Calculated properties

hexagonal La2O3 (P-3m1), Al on La's site, charge +1, spin 1/2, about Cs symmetry, nucleus: La with 7 O at 2.35 to 2.77 Å, 4.98 Å from the atom with the most spin, mean of 2 alike by r²SCAN on HSE06 geometries (remark: the isotropic part lacks core polarization) => isotropic hyperfine constant a_iso of ¹³⁹La 2.05 MHz, lanthanum-139 axial hyperfine parameter b (with A∥ = a + 2b) 1.16 MHz